Within r2SCAN+rVV10, an unsupported (11-20) slab of corundum-type α-Al2O3 (space group R-3c) containing 6 cation layers (indices based on a 4.8 × 4.8 × 13.0 Å unit cell, bare surfaces) (remark: the same calculation in HSE06 missed its lab check; the k-mesh can miss a band edge) is found to have an ionisation energy I from bulk Ev (mean of top and bottom faces) of 8.83 eV.
a freestanding (001)-oriented HfO2 thin film 6 cation layers thick, cut from the ferroelectric orthorhombic Pca2_1 phase (3 adsorbed H2O per face in a 26 Å² cell, negative face given 1 H⁺ taken from the positive face, polar direction c) was studied in r2SCAN+rVV10 (remark: the same calculation in HSE06 missed its lab check; some molecules are loosely bound and turn easily; sensitive to the arrangement of H; the k-mesh can miss a band edge), where its bulk-referenced ionization potential of the positively polarized surface equals 6.39 eV and its E_vac − E_VBM(bulk) at the negative polar surface equals 5.27 eV.
a freestanding (101)-oriented Hf0.5Zr0.5O2 thin film 8 cation layers thick, cut from the ferroelectric orthorhombic Pca2_1 phase (polar axis c, Hf and Zr in alternate planes, with 1 × (O²⁻ added on the positive face and O²⁻ taken off on the negative face) per 37 Å² cell) was studied in r2SCAN+rVV10 (remark: the same calculation in HSE06 missed its lab check; it may have no barrier to the lower form; only metastable; the k-mesh can miss a band edge), where its bulk-referenced ionization potential of the positively polarized surface equals 7.54 eV and its E_vac − E_VBM(bulk) at the negative polar surface equals 5.10 eV.
Within r2SCAN+rVV10, a freestanding (001)-oriented ZrO2 thin film 6 cation layers thick, cut from the ferroelectric orthorhombic Pca2_1 phase (polar c axis, +1.5% in-plane biaxial strain, 1 OH⁻ on the P+ face and 1 H⁺ on the P− face per 27 Å²) (remark: not checked against measurements; sensitive to the arrangement of H; the k-mesh can miss a band edge) is found to have an ionization potential E_vac − E_VBM at the positively polarized surface of 6.59 eV, an ionisation energy at the polarisation's negative face of 6.37 eV, an electron affinity (EA) on the face with positive polarisation charge of 2.71 eV, an electron affinity of the negative polar surface of 2.50 eV and a computed E_gap (counting any surface states) of 3.9 eV.
Within HSE06 on r2SCAN+rVV10 geometries, an unsupported (100) slab of rutile GeO2 (space group P42/mnm) containing 2 cation layers (uncovered surfaces) (remark: not checked against measurements; the film left that phase as it relaxed, and what it became depends on the search; the k-mesh can miss a band edge) is found to have a two-surface average ionization energy (IE) of 9.16 eV, a χ (mean of both faces) of 4.05 eV and a computed E_gap (counting any surface states) of 5.1 eV.
Within r2SCAN+rVV10, an unsupported (101) slab of rutile TiO2 (space group P42/mnm) containing 2 cation layers (uncovered surfaces) (remark: not checked against measurements; the k-mesh can miss a band edge) is found to have a two-surface average ionization energy (IE) of 7.24 eV, a χ (mean of both faces) of 4.38 eV and a computed E_gap (counting any surface states) of 2.9 eV.
a free-standing (110) film of 9 cation layers cut from cubic (fluorite, Fm-3m) CeO2 (bare) was studied in r2SCAN+rVV10 (remark: the same calculation in HSE06 missed its lab check; the k-mesh can miss a band edge), where its ionisation energy I from bulk Ev (mean of top and bottom faces) equals 5.50 eV.
Within r2SCAN+rVV10, a freestanding (001)-oriented ZrO2 thin film 6 cation layers thick, cut from the ferroelectric orthorhombic Pca2_1 phase (1 Si_Zr per 1×2 surface cell (53 Å²) in cation layer 1 from the P− surface, 2 × (OH⁻ on P+, H⁺ on P−) adsorbed per cell, polar axis ∥ [001]) (remark: not checked against measurements; sensitive to the arrangement of H; the k-mesh can miss a band edge) is found to have an ionization potential E_vac − E_VBM at the positively polarized surface of 6.77 eV, an ionisation energy at the polarisation's negative face of 6.82 eV, an electron affinity (EA) on the face with positive polarisation charge of 2.66 eV, an electron affinity of the negative polar surface of 2.71 eV and a computed E_gap (counting any surface states) of 4.1 eV.